First-principles data

| crystal | system | functional | bond distance of the new Mo-Si bond in the product state [Å] | bond distance of the new Cl-Si bond in the product state [Å] |
|---|---|---|---|---|
| bare Si(100), with buckled dimers (p(2×2)) | reaction MoO2Cl2 → MoO2Cl* + Cl* (dissociative adsorption), 1.18 nm² cell | r2SCAN+rVV10 | 2.50 | 2.07 |